rock-salt CdS (space group Fm-3m); GGA-PBEsol (remark: doubtful: the gap is so narrow that the bands may be crossed or inverted); calculated band gap E_g 0.1 eV; vs experimental value: CdS (P63mc): band gap = 2.4 eV (295 K)
N2O2WZr (space group No. 7); GGA-PBEsol; mean bond length at the Zr site for 7-fold coordination 2.165 angstrom
Zn3CdO4 (space group P-43m); SCAN (remark: doubtful: it includes the strain energy of another functional's geometry); energy of mixing ΔE_mix (reference states: ZnO and CdO, both in space group F-43m) 21.85 meV/atom
AlCHfTa (space group No. 164), indium substitutional on aluminum (InAl), 1 in 8; r²SCAN; density of electronic states g(E) within roughly 0.4 eV on either side of the Fermi level 0.309 states/eV per atom
AlBN2 (space group No. 8), (010)-oriented surface, 5.4 Å film; GGA-PBEsol; nearest-neighbor distance averaged over all atoms 1.561 angstrom; height difference between the highest and lowest nuclei in the film 4.241 angstrom; minimum interatomic distance 1.434 angstrom
Ge3PbSi2 (space group No. 44), (010)-oriented surface, 6.1 Å film; AM05 (remark: doubtful: it includes the strain energy of another functional's geometry); E_surf 0.9 J m⁻²
AuCuSn2 (space group No. 156); PBE+D3; density of electronic states g(E) within roughly 0.4 eV on either side of the Fermi level 0.333 states/eV per atom
CdS2Zn (space group No. 160), (11-20)-oriented surface, 8.0 Å film; HSE03; calculated minimum direct band gap 2.800 eV
HfN4Zr3 (space group No. 221), sulfur substitutional on nitrogen (SN) (next to 6 Zr), 1 in 32; LAK (remark: doubtful: it includes the strain energy of another functional's geometry); substitution energy E_sub 2.4 eV
AsGaInSb (space group No. 25), (010)-oriented surface, 11.0 Å film; HSEsol; calculated minimum direct band gap 0.728 eV
Mg2STe3Zn2 (space group No. 8), (010)-oriented surface, 4.3 Å film; GGA-PBEsol; E_vac − E_VBM 5.8 eV
HfSe4Zr (space group No. 164), neutral hydrogen interstitial defect (H_i), 24-atom cell, from the pure elements; PBE+D3(BJ); E_f 0.9 eV